Computed values

compound, space group, functional, modulus of rigidity [GPa], E-modulus [GPa], Poisson ratio, calculated density [g/cm3], B [GPa], universal anisotropy index A^U
hexagonal BaLa2In6, P6/mmm, r²SCAN, 29.1, 72.1, 0.24, 6.84, 42.0, 1.8
orthorhombic BaCa2Ga, Cmcm, r²SCAN, 12.5, 31.1, 0.25, 3.16, 20.3, 1.6